DFT results

| formula | system | method | remark | Ga 2p3/2 XPS peak position on a binding-energy scale zeroed at the adsorbate-free surface's vacuum level and calibrated with one measured line [eV] |
|---|---|---|---|---|
| SiO₂(101) (α-cristobalite, single SiOH: 4.9 nm⁻²) | Ga atom (in C2H8GaHfO3; bonded to 2 O and 2 C) of the adsorbed product of the step Hf-O-H* + GaMe3 → Hf-O-GaMe2* + CH4 (earlier: HfCl4 binds at O-H and loses Cl as HCl, then H2O replaces the grafted group's Cl with OH, releasing HCl (three times)), adsorbed at a surface density of 0.61 × 10¹⁴ per cm² | r2SCAN ΔSCF on r2SCAN+rVV10 geometries | its lab check passed, but had no case like this; its calibration, in a metal, may not carry over; the product may have lower forms | 1122.86 |
| amorphous InGaZnO4 with 6.9 OH per nm² | surface Ga atom (bonded to 4 O, and to N of the adsorbate; 2.6 Å below the adsorbate-free surface's top heavy atom) beside intact adsorbed N2H4, coverage 0.86 per nm² | r2SCAN ΔSCF on r2SCAN+rVV10 geometries | its lab check passed, but had no case like this; one small patch, and a learned potential made the glass; the surface is metastable, as it has a lower form; its calibration, in a metal, may not carry over | 1121.99 |
| bare GaN(10-10) | surface Ga atom (bonded to 3 N, and to N of the adsorbate; level with the adsorbate-free surface's top heavy atom; Ga-N 1.92 to 1.95 Å, Ga-adsorbate N 2.02 Å; one of 2 alike) beside the adsorbed product of the step Hf(NMe2)4 → Hf(NMe2)3* + NMe2*, coverage 1.01 per nm² | PBEsol ΔSCF on r2SCAN+rVV10 geometries | its lab check passed, but had no case like this; its calibration, in a metal, may not carry over; the product may have lower forms | 1121.95 |
| pristine GaAs(110) | surface Ga atom (bonded to 3 As, and to Br of the adsorbate; 0.2 Å below the adsorbate-free surface's top heavy atom) beside reacted HBr (split into Br (on Ga) and H (on As)), adsorbed at a surface density of 0.74 × 10¹⁴ per cm² | HSE06 ΔSCF on r2SCAN+rVV10 geometries | its lab check passed, but had no case like this; its calibration, in a metal, may not carry over; other products may be lower | 1121.59 |